SrMg8Zn4 [C2/m], neutral Mg vacancy (12-fold site), supercell size: 26 atoms, reference: pure elements
functional: r²SCAN+D3(BJ)
formation energy: 1.2 eV

V8GaC4 [P-1], neutral C vacancy (site 2 of 2), 26-atom cell, from the pure elements
functional: MACE-MPA-0 (machine-learned potential)
formation energy: 2.1 eV

CsLaTe2 [P63/mmc], neutral Cs vacancy, supercell size: 32 atoms, reference: pure elements
functional: DFT-r2SCAN
formation energy: 3.4 eV

ScTiPd2 [P4/mmm], neutral Sc vacancy, supercell size: 32 atoms, reference: pure elements
functional: DFT-HSE06
remark: doubtful: it includes the strain energy of another functional's geometry
formation energy: 1.5 eV